BaPtGaSnGe (#39), superlattice period 1 + 1 by DFT-r2SCAN -> mean distance from Ge to its 4 nearest neighbours 2.681 Å
SiGe (P21), 2 + 2 superlattice by DFT-HSE06 -> mean distance from Ge to its 4 nearest neighbours 2.456 Å, mean distance from Si to its 4 nearest neighbours 2.398 Å